[DFT (r2SCAN)] Y8N (P-3m1), no spin: D_calc = 4.51 g/cm^3, E_coh per atom = 4.53 eV atom⁻¹, DOS at the Fermi level = 1.827 per eV per atom
[B3LYP] Ba₈Sr₇Bi₈In₈TiO₄₈ (P1): formation energy from the elements = -2.00 eV atom⁻¹
[DFT (r2SCAN)] lithium chromium vanadium oxide Li₃Cr₂VO₆ (C2/m): net magnetic moment μ = 0.00 μB per atom
[hybrid DFT (HSE06)] BiIrS (P213): calculated minimum direct energy gap = 1.77 eV, calculated band gap in the presence of spin-orbit coupling = 1.23 eV